Within HISS, Sc3RuAl3Sn2 (P-62m) is found to have a density of electronic states g(E) within roughly 0.2 eV on either side of the Fermi level of 0.176 states/eV per atom.
hexagonal Cr₃Ta₄ (#191) was studied in rVV10, where its density of electronic states g(E) within roughly 0.2 eV on either side of the Fermi level equals 0.810 states/eV per atom.
monoclinic Al₄Ag (#12) was studied in r²SCAN, where its density of electronic states g(E) within roughly 0.2 eV on either side of the Fermi level equals 0.333 states/eV per atom, its ħω_p (directional average) equals 9.141 eV and its orientation-averaged ρλ product equals 7.649 10⁻¹⁶ Ω m².
Within HISS, hexagonal Zn₂Cu₃Sr (#191) is found to have a density of electronic states g(E) within roughly 0.2 eV on either side of the Fermi level of 0.267 states/eV per atom.
Within PBEsol, tetragonal ZnPdLa₂As₂O₂ (#115) is found to have a density of electronic states g(E) within roughly 0.2 eV on either side of the Fermi level of 0.440 states/eV per atom, an isotropic shear modulus μ (Hill approximation) of 35.19 GPa, a VRH Young's modulus of 92.67 GPa, an elastic constant C11 of 156.1 GPa, an elastic constant C12 of 49.46 GPa and an elastic constant C13 of 69.73 GPa.
Within PBEsol+SOC, hexagonal MnGeN₂ (#194) is found to have a density of electronic states g(E) within roughly 0.2 eV on either side of the Fermi level of 0.468 states/eV per atom, a largest local magnetic moment (spin contribution) of 2.337 Bohr magnetons and a magnitude of the largest atomic orbital magnetic moment of 0.014 Bohr magnetons. As measured, MnGeN2 (phase not stated) has an ordered moment of 4.8 μB (for Mn, 4.2 K).
Within LDA, hexagonal ZrAlSiN (#186) (constrained to the AlTiSiN lattice) (remark: doubtful: the average over energy may be far from the value at the Fermi level itself, and can even change the other way) is found to have a density of electronic states g(E) within roughly 0.2 eV on either side of the Fermi level of 0.526 states/eV per atom.
ScB3As4 (P-4m2) was studied in r²SCAN, where its density of electronic states g(E) within roughly 0.2 eV on either side of the Fermi level equals 0.431 states/eV per atom.
tetragonal BiIn₂Au₂Sb (#115) ((001) biaxial strain, ε = +2%) was studied in PBEsol, where its density of electronic states g(E) within roughly 0.2 eV on either side of the Fermi level equals 0.359 states/eV per atom, its E(ε) − E(0) equals 6.265 meV atom⁻¹ and its average of the two in-plane principal stresses (tension taken as positive) equals 1.966 GPa.
orthorhombic Sc₂SiGe (#38) was studied in PBEsol, where its density of electronic states g(E) within roughly 0.2 eV on either side of the Fermi level equals 0.504 states/eV per atom, its average Fermi velocity equals 4.410 10⁵ m/s, its isotropic shear modulus μ (Hill approximation) equals 68.65 GPa, its VRH Young's modulus equals 168.6 GPa, its isotropic Poisson ratio (VRH) equals 0.228 and its longitudinal wave velocity of the polycrystalline aggregate equals 6.673 km s⁻¹.
Within optB86b-vdW, tetragonal SnInCu (#131) (constrained to the AuInSn lattice) is found to have a density of electronic states g(E) within roughly 0.2 eV on either side of the Fermi level of 0.414 states/eV per atom.
Within PBEsol, Pt4ZnGe2 (P4/mmm) is found to have a density of electronic states g(E) within roughly 0.2 eV on either side of the Fermi level of 0.307 states/eV per atom.
hexagonal AuPtCa₂P₂ (#187) (+4.5% biaxial strain parallel to (001), zero out-of-plane strain) was studied in HSE06, where its density of electronic states g(E) within roughly 0.2 eV on either side of the Fermi level equals 0.162 states/eV per atom, its E(ε) − E(0) equals 43.80 meV atom⁻¹ and its average of the two in-plane principal stresses (tension taken as positive) equals 6.902 GPa.
Within r²SCAN, orthorhombic NbTa₂B₄ (#71) is found to have a density of electronic states g(E) within roughly 0.2 eV on either side of the Fermi level of 0.262 states/eV per atom.
tetragonal ZnPtSc (#107) was studied in WC, where its density of electronic states g(E) within roughly 0.2 eV on either side of the Fermi level equals 0.377 states/eV per atom and its average Fermi velocity equals 4.728 10⁵ m/s.
1T-TaTe₂ (#164) was studied in sX-LDA, where its density of electronic states g(E) within roughly 0.2 eV on either side of the Fermi level equals 0.501 states/eV per atom and its average Fermi velocity equals 5.955 10⁵ m/s.